DFT results

| Formula | Functional | Shortest Mo-Si distance (adsorbate Mo, surface Si) [angstrom] | Shortest Mo(adsorbate)–Mo(surface) bond length [angstrom] | Shortest Br-Mo distance (adsorbate Br, surface Mo) [angstrom] | Shortest Br-Si distance (adsorbate Br, surface Si) [angstrom] | Length of the longest Mo-Br bond within the adsorbed species [angstrom] |
|---|---|---|---|---|---|---|
| MoBr<sub>4</sub> on a tetragonal MoSi<sub>2</sub>(110) surface terminated by both Mo and Si atoms | rev-vdW-DF2 | 2.50 | 3.11 | 2.66 | 2.89 | 2.66 |